Simulation summary

Compound & Space group & Case & Functional & Remark & Result \\
\hline
PtAl2 (platinum dialuminide) & Fm-3m & fluorine trapped by the aluminum vacancy, F adjacent to 2 Al, after one Pt hops from its regular site into the Al vacancy & r2SCAN+rVV10 on rescaled r2SCAN geometries & not checked against measurements; a lower, broken-up form of the interstitial isn't counted & binding energy of interstitial fluorine to the vacancy excluding ZPE (positive for attraction) 1.05 eV; Eb(F–vacancy) for interstitial F (positive = bound, incl. r²SCAN ZPE) 1.06 eV \\
AuAl2 & Fm-3m & F trapped at a vacancy of Al, F next to 1 Al & RPBE on rescaled r2SCAN geometries & not checked against measurements & binding energy of interstitial fluorine to the vacancy excluding ZPE (positive for attraction) 0.77 eV \\
HfN (hafnium nitride) & Fm-3m & fluorine trapped by the nitrogen vacancy, F adjacent to 6 Hf & r2SCAN meta-GGA & not checked against measurements & binding energy of interstitial fluorine to the vacancy excluding ZPE (positive for attraction) 2.09 eV; binding energy Eb between the vacancy and the F interstitial (zero-point vibrations included, positive if binding is favourable) 2.17 eV \\
Ni3Si & Pm-3m & F trapped at a vacancy of Si, F next to 12 Ni & r2SCAN+rVV10 on rescaled r2SCAN geometries & not checked against measurements & binding energy of interstitial fluorine to the vacancy excluding ZPE (positive for attraction) 3.03 eV \\
Cu (copper) & Fm-3m & F at a vacancy trap site, F adjacent to 12 Cu & r2SCAN+rVV10 on rescaled r2SCAN geometries & not checked against measurements & binding energy of interstitial fluorine to the vacancy excluding ZPE (positive for attraction) 2.23 eV \\
TaC (tantalum carbide) & Fm-3m & fluorine trapped by the tantalum vacancy, 5 Ta and 7 C around the F atom, C of the host moved out of lattice position & r2SCAN meta-GGA & not checked against measurements & binding energy of interstitial fluorine to the vacancy excluding ZPE (positive for attraction) 2.82 eV; binding energy Eb between the vacancy and the F interstitial (zero-point vibrations included, positive if binding is favourable) 2.84 eV \\
IrO2 (iridium oxide) & P42/mnm & fluorine trapped by the iridium vacancy, 2 Ir and 1 O around the F atom, O of the host moved out of lattice position & r2SCAN+rVV10 on rescaled r2SCAN geometries & not checked against measurements & binding energy of interstitial fluorine to the vacancy excluding ZPE (positive for attraction) 1.29 eV; Eb(F–vacancy) for interstitial F (positive = bound, incl. r²SCAN ZPE) 1.30 eV \\
RuAl (ruthenium aluminide) & Pm-3m & fluorine trapped by the aluminum vacancy, F with 2 Al and 2 Ru neighbors, one Ru leaving its site to form the antisite Ru_Al & RPBE on rescaled r2SCAN geometries & not checked against measurements; the lone vacancy reconstructs, with one Ru atom moved from its own site to a site of Al & binding energy of interstitial fluorine to the vacancy excluding ZPE (positive for attraction) 3.00 eV; Eb(F–vacancy) for interstitial F (positive = bound, incl. r²SCAN ZPE) 3.03 eV \\